First-principles data

Formula  Space group  Case  Functional  Remark  Result
α-cristobalite SiO2(101) with 4.9 single silanols per nm²  -  band of the umbrella of CH3 bonded to Si (3 modes per cell) at the reacting site after the step O-H* + SiMe3(NMe2) → O-SiMe3* + HNMe2, 1.6 nm² cell  r²SCAN+rVV10  such values missed their lab check in r2SCAN+rVV10; the product may have lower forms  harmonic wavenumber of the band's lowest mode 1258 cm-1; harmonic wavenumber of the band's highest mode 1279 cm-1; harmonic wavenumber (as seen by a field normal to the surface) 1277 cm-1; harmonic wavenumber (as seen by a field parallel to the surface) 1266 cm-1
gallium zinc oxide (amorphous, 1 Ga per 1 Zn)  -  O atom (bonded to 1 Ga and 2 Zn; 2.78 Å from the defect) at an O vacancy holding two H (charge +2; as one H on metal and a hydroxyl; the missing O was bonded to 1 Ga and 2 Zn; nearest metals Ga at 1.7 Å, Zn at 2.1 Å, Zn at 2.1 Å, Zn at 2.9 Å and Zn at 3.8 Å)  DFT-r2SCAN  not checked against measurements; a learned potential made the glass; without the cell's charged background, about 0.2 eV higher per unit of positive charge; with the core hole its sign may differ  initial-state O 1s binding-energy shift (relative to its element's mean in the defect-free film) 0.08 eV; initial-state O 1s binding-energy shift (relative to the same atom without the defect) 0.48 eV
reduced-density amorphous InGaZnO<sub>4</sub> (ρ = 5.53 g cm⁻³)  -  O atom (of a hydroxyl; neighbours Ga at 1.95 Å (which has 4 O), Zn at 1.98 Å (4 O); H at 1.002 Å; 1.0 Å from the defect) at interstitial H (charge +1; as a hydroxyl; nearest metals Ga at 2.3 Å, Zn at 2.3 Å, Zn at 2.7 Å, Ga at 2.8 Å and In at 3.0 Å)  LAK on r²SCAN geometries  such values missed their lab check; a learned potential made the glass  quadrupole coupling C_Q of ¹⁷O 6.37 MHz; field-gradient asymmetry η 0.31
fluorinated α-Al2O3(1-102), with 8.2 terminal F and 8.2 bridging F per nm²  -  etch step *AlF + *O + HF(g) + HF(g) → *AlF-F + *O-H + HF(g), where F is shared with Al (HF splitting its H-F bond over AlF and O, with a second HF as the proton's relay), at a site with one Al that starts bonded to O at 1.83, O at 1.85, O at 1.88, O at 1.94, O at 2.00 and F at 1.93 Å, 1.22 nm² cell  r²SCAN+rVV10  the saddle covers only a later part of the step; the surface is metastable, as it has a lower form  zero-point correction to the activation barrier (from the adsorbed state) 0.09 eV; zero-point correction to the transition-state energy (relative to the separated reactants) 0.22 eV
clean monoclinic HfO<sub>2</sub>(001) slab  -  surface Hf atom (bonded to 5 O, and to N of the adsorbate; 0.9 Å below the adsorbate-free surface's top heavy atom) beside intact adsorbed N2O, surface coverage 0.95 nm⁻²  HSE06 ΔSCF on r²SCAN+rVV10 geometries  its lab check passed, but had no case like this; the surface is metastable, as it has a lower form; less sure for a transition metal in a compound  core-level Hf 4f7/2 binding-energy shift (relative to the substrate's own line) 0.33 eV
Si(111) whose top-layer Si atoms each carry one Cl  -  etch step (*Si)2SiCl2 + H(g) → (*Si)SiHCl2 + *Si• (H• breaking the Si-Si back bond; once the site has reacted with 1 Cl2), simulation cell with a 1.15 nm² cross-section parallel to the surface  rev-vdW-DF2//r²SCAN+rVV10  not checked against measurements; an adsorbed atom starts beneath the surface; includes the strain of a crowded layer  adsorption energy before reaction (negative if bound) -0.07 eV
a Si vacancy with added 2 H near the interface of Si2N2O on Si(001)  -  3.5 Å into the Si from interface 1  HISS  one site in one model; a nearby site is lower; a lower state of another sort isn't counted; a broken-symmetry spin state; an unsure charge correction; not checked against measurements  binding energy (positive if bound) relative to 2 free H atoms (charge +2 before and after) 8.38 eV
beta-gallium(III) oxide  -  vacancy–fluorine complex (V<sub>Ga</sub>–F<sub>O</sub>), 4 O around the Ga site (mean 1.84 Å) and 3 Ga around the O site (mean 1.91 Å), M = 1 μ_B for charge -1, 0 μ_B for charge -2, charge -1 in its metastable form  HISS  the host also self-traps holes; such values missed their lab check  vertical emission energy if radiative (hole capture at charge -2) 0.74 eV; vertical photoionization energy (hole release from charge -1) 3.70 eV
amorphous HfO2 on amorphous InGaZn4O7  -  Zn atom (bonded to 2 O at 2.07 to 2.19 Å and 1 Hf at 3.23 Å; 1.7 Å from the defect's centre; 1.9 Å into the amorphous HfO2 from the interface) at an O vacancy (charge 0; 3.1 Å into the amorphous HfO2 from the interface) in a stack  r²SCAN ΔSCF on HSE06 geometries  atoms' shifts narrowly missed their lab check; one small model of the interface; includes a wider rearrangement of the stack; includes this model's interface dipole  core-level Zn 2p binding-energy shift (relative to the mean line inside the amorphous InGaZn4O7 without the defect) -0.65 eV
CH<sub>3</sub>OH* → CH<sub>3</sub>* + OH* on Ru(10-15) precovered with 8.9 O atoms/nm²  -  1.35 nm² of surface per periodic cell  optB88-vdW//rev-vdW-DF2  not checked against measurements; the layer rearranges into a higher form than its reference, and a lower one may exist; the search may have missed a lower arrangement of the layer  reaction energy (each species adsorbed separately) 0.12 eV
the reaction cyclo[CH(SiH3)CHCHCHCH]* → (Cp)* + SiH3* on Ni/Si-terminated NiSi(010) (axes b < a < c)  -  -  optB88-vdW//rev-vdW-DF2  not checked against measurements; a pose with a barely broken bond is lower  reaction energy (each species adsorbed separately) -0.05 eV
sinoite (disilicon dinitride oxide)  -  antisite oxygen on the nitrogen sublattice (O<sub>N</sub>), M<sub>tot</sub> = 0 μ_B at q = -1, M<sub>tot</sub> = 1 μ_B at q = -2, metastable state at q = -1  DFT-r2SCAN  one charge is never the lowest (negative U); from an extrapolated curve; such barriers missed their lab check, and real ones can be far lower  Marcus capture barrier (electron capture at charge -1) 0.29 eV; Marcus capture barrier (hole capture at charge -2) 1.46 eV
P21/c monoclinic phase of ZrO<sub>2</sub> with C dopants at 3.12% of anion sites and charge-neutralizing O vacancies at 3.12% of sites  -  Zr<sub>32</sub>C<sub>2</sub>O<sub>60</sub> periodic cell, no epitaxial constraint, relaxed lattice  r²SCAN+rVV10  not checked against measurements  energy relative to the polar Pca21 phase -24.0 meV per formula unit
amorphous 5:1:6 indium-gallium-zinc oxide  -  O atom (bonded to 2 In and 2 Zn; 3.86 Å from the defect) at interstitial H (charge +1; as a hydroxyl; nearest metals Zn at 2.4 Å, Ga at 2.5 Å, In at 2.7 Å, In at 2.7 Å and In at 3.0 Å)  DFT-r2SCAN  such values missed their lab check; a learned potential made the glass; includes a lasting rearrangement of the glass  quadrupole coupling C_Q of ¹⁷O 2.35 MHz; field-gradient asymmetry η 0.26
a single Co adatom on two layers of pseudomorphic Ni on Cu(111)  -  -  DFT-PBEsol  the added element's arrangement is assumed  distance to the nearest Ni atom (at its lowest site) 2.20 Å; height above the clean surface's outermost atom (at its lowest site) 1.55 Å; Bader charge (at its lowest site) 0.18 e; magnitude of its Hirshfeld spin moment (at its lowest site) 2.16 μB; energy in the hcp hollow less that in the fcc hollow -0.067 eV
rhodium aluminide (RhAl)  #221  vacancy-mediated migration of tin, Al-site substitutional–vacancy pair, vacancy also on the Al site  optB86b-vdW on r²SCAN geometries  the same calculation in r2SCAN missed its lab check  activation energy of diffusion at a fixed vacancy concentration 1.69 eV
gallium zinc oxide (amorphous, 2 Ga per 1 Zn)  -  Zn atom (bonded to 4 O at 1.89 to 2.05 Å), pristine, quenched model 5  r²SCAN with semicore states  such values missed their lab check; a learned potential made the glass  quadrupole coupling C_Q of ⁶⁷Zn 22.4 MHz
trisilylamine adsorbed on fluorinated anatase TiO2(101), with 5.2 terminal F and 5.2 bridging F per nm²  -  non-dissociative adsorption, θ = 0.86 nm⁻²  r²SCAN+rVV10  the gap nearly closes, so it's sensitive to the cell and method; at best metastable, as a reacted form is lower in r2SCAN+rVV10  deformation energy of the surface 0.01 eV; deformation energy of the adsorbate 0.03 eV; interaction energy of the deformed adsorbate and surface -0.45 eV; nonlocal dispersion term of the adsorption energy -0.32 eV
amorphous In-Ga-Zn oxide (In:Ga:Zn = 1:3:6)  -  O atom (of a hydroxyl; neighbours Zn at 1.97 Å (which has 4 O), Zn at 2.07 Å (4 O), In at 2.34 Å (6 O); H at 0.993 Å; 0.99 Å from the defect) at interstitial H (charge +1; as a hydroxyl; nearest metals Zn at 2.3 Å, Zn at 2.4 Å, Zn at 2.5 Å, Zn at 2.6 Å and In at 2.8 Å), 1 eV broadening, energy scale calibrated to ZnO's measured peak  r²SCAN with a full core hole  such values missed their lab check; a learned potential made the glass; includes a lasting rearrangement of the glass  onset of the O K-edge absorption (where the cross-section reaches 0.25 Mb) 533.60 eV; centroid of the O K-edge absorption (over 528 to 548 eV) 539.50 eV; peak energy of the O K-edge absorption (1st of 3 peaks) 538.9 eV; peak energy of the O K-edge absorption (2nd of 3 peaks) 544.2 eV; peak energy of the O K-edge absorption (3rd of 3 peaks) 546.9 eV
borophosphosilicate glass with three B and two P to 14 Si (modelled as Si28B6P4O75)  -  reaction P=O + HCl → P(Cl)-OH of one molecule with one P=O bond, at one 1.45 Å bond picked as typical, with the attacked P bonded to O at 1.45, O at 1.56, O at 1.56 and O at 1.58 Å, and the double bond's O to 1 P, at the transition state  r²SCAN+rVV10  the glass is a bond-switching model  Bader charge of the attacked P 3.61 e; Bader charge of the double bond's O -1.42 e; Bader charge of the molecule's Cl -0.60 e; Bader charge of the transferred H 0.69 e
zinc-blende ZnS  F-43m  vacancy of S next to a vacancy of Zn, in its lowest form at each charge  DFT-r2SCAN  not checked against measurements  relaxation volume (charge -2, Fermi level at the valence band top) -30.9 Å³; relaxation volume (charge -2, Fermi level at the conduction band bottom) -49.6 Å³; slope of the formation energy with tensile biaxial strain in the (001) plane (charge -2, Fermi level at the valence band top) 122 meV/%; slope of the formation energy with tensile strain under uniaxial stress along [110] (charge -2, Fermi level at the valence band top, minimum over orientations) 40 meV/%; slope of the formation energy with tensile strain under uniaxial stress along [110] (charge -2, Fermi level at the valence band top, maximum over orientations) 85 meV/%
pristine TiN(100)  -  I atom (bonded to H, and to Ti of the surface) of intact adsorbed HI, surface coverage 0.86 nm⁻²  r²SCAN ΔSCF on r²SCAN+rVV10 geometries  not checked against measurements; at best metastable, as a reacted form is lower  core-level I 3d5/2 binding-energy shift (relative to I bonded to H in gaseous HI, after adding the adsorbate-free surface's work function) -3.52 eV; initial-state part of the I 3d5/2 shift (relative to I bonded to H in gaseous HI, after adding the adsorbate-free surface's work function) 0.18 eV; final-state (screening) part of the I 3d5/2 shift (relative to I bonded to H in gaseous HI, after adding the adsorbate-free surface's work function) -3.70 eV
nickel disilicide (NiSi<sub>2</sub>)  #225  nickel-site indium (In<sub>Ni</sub>)  DFT-r2SCAN  not checked against measurements  solution energy (against bulk In and bulk Ni) 5.69 eV
initially bare hexagonal La<sub>2</sub>O<sub>3</sub>(0001) after adsorption of 11.6 HBr per nm²  -  simulation cell with a 1.20 nm² cross-section parallel to the surface  rev-vdW-DF2//r²SCAN+rVV10  a rebuilt layer, which a real surface needn't reach  shift of the vacuum level from the unmodified surface (against the potential deep in the slab) 1.89 eV
tetragonal (P42/nmc) HfO2 with Se on 3.12% of the anion sites  -  stress-free, Hf32O62Se2 cell  DFT-HSE06  not checked against measurements; the tetragonal cell is distorted, and is tetragonal only on average  mean optical permittivity 4.55
inward diffusion of P at the Al/Sc-terminated Al3Sc(111) surface  -  1.1 P atoms/nm², from its most stable site up to 2.15 Å deep to that 2.15 to 4.3 Å deep  BEEF-vdW on rescaled rev-vdW-DF2 geometries  not checked against measurements; a host atom moved far off its site; metastable, as a structure with a displaced host atom lies over 1 eV lower; the saddle leads to a state with a displaced host atom; not the effective barrier, as the route passes a lower minimum that would trap the atom  energy of the saddle point relative to the starting site (without zero-point energy) 1.12 eV
bare bixbyite Y2O3(111)  -  Cl atom (bonded to 3 Y of the surface) of reacted HCl (split into Cl (on Y) and H (on O)), coverage 0.52 per nm²  PBEsol ΔSCF on r²SCAN+rVV10 geometries  its lab check passed, but had no case like this; other products may be lower  core-level Cl 2p3/2 binding energy (from the vacuum level of the adsorbate-free surface, calibrated to one measured line) 203.41 eV
ordered Hf<sub>0.5</sub>Zr<sub>0.5</sub>O<sub>2</sub>  #7  strontium–magnesium complex (Sr<sub>Hf</sub>–Mg<sub>Hf</sub>), polar orthorhombic phase, Hf and Zr in alternate (001) planes, charge -1, spin 1/2, about C1 symmetry, nucleus: O with 1 O at 1.33 Å, 1 Mg at 2.04 Å, 1 Sr at 2.42 Å and 1 Zr at 2.50 Å, 1.33 Å from the atom with the most spin  r²SCAN on HSE06 geometries  this charge is never the stable one  net spin on the atom (in its Voronoi cell) 0.414 electrons
monoclinic zirconium dioxide  #14  zirconium-site palladium (Pd<sub>Zr</sub>), spin state with total moment 1 μB for defect charge +1 and 0 μB for defect charge 0  DD-r²SCAN  the same atoms are lower as another defect; the host also self-traps holes; such barriers missed their lab check, and real ones can be far lower  classical capture barrier from the configuration-coordinate curves (hole capture at charge 0) 0.00 eV; Marcus capture barrier (hole capture at charge 0) 0.00 eV
β-Si3N4(0001) with 6.0 NH2 and 6.0 NH per nm²  -  reaction N-SiH(NH2)2* + NH3 → N-Si(NH2)3* + H2 (co-reactant's ligand exchange; following N-H* + SiH2Cl2 → N-SiH2Cl* + HCl and then N-SiH2Cl* + NH3 → N-SiH2(NH2)* + HCl and then N-SiH2(NH2)* + NH3 → N-SiH(NH2)2* + H2; the grafted Si is bonded to one NH of the surface), 1.50 nm² cell  RPBE//r²SCAN+rVV10  r2SCAN+rVV10 missed its lab check on barriers; a higher saddle may lie on the way  activation barrier (from the adsorbed state) 1.80 eV; transition-state energy (relative to the separated reactants) 1.81 eV; reverse barrier (from the adsorbed products) 2.03 eV
indium zinc oxide (amorphous, 5 In per 1 Zn)  -  In atom (bonded to 5 O and 1 H; to 6 O without the defect; 1.91 Å from the defect) at an O vacancy holding two H (charge +2; as one H on metal and a hydroxyl; the missing O was bonded to 2 In and 1 Zn; nearest metals Zn at 1.9 Å, In at 2.3 Å, In at 2.5 Å, Zn at 2.7 Å and In at 3.4 Å)  DFT-r2SCAN  not checked against measurements; a learned potential made the glass; without the cell's charged background, about 0.2 eV higher per unit of positive charge; with the core hole its sign may differ  initial-state In 1s binding-energy shift (relative to its element's mean in the defect-free film) 0.24 eV; initial-state In 1s binding-energy shift (relative to the same atom without the defect) 0.18 eV
an extra Ir atom in borophosphosilicate glass with three B and two P to 14 Si  -  charge +3, Fermi level at mid-gap, mean over cells' lowest sites  DD-PBE0 on r²SCAN geometries  not checked against measurements; the glass is a bond-switching model  solution energy (against a free Ir atom) 2.22 eV